{"formula": "Fr3KBr3Cl", "sg": "Amm2, No. 38", "xc": "HSE06", "average bond length from Cl to its 6 closest atoms [Å]": 3.573}
{"formula": "FrRbK2BrCl3", "sg": "Pm, No. 6", "xc": "r2SCAN", "average bond length from Cl to its 6 closest atoms [Å]": 3.322, "average bond length from Br to its 6 closest atoms [Å]": 3.393}
{"formula": "Fr3KBr2Cl2", "sg": "Cmmm, No. 65", "xc": "HSE06", "average bond length from Cl to its 6 closest atoms [Å]": 3.579}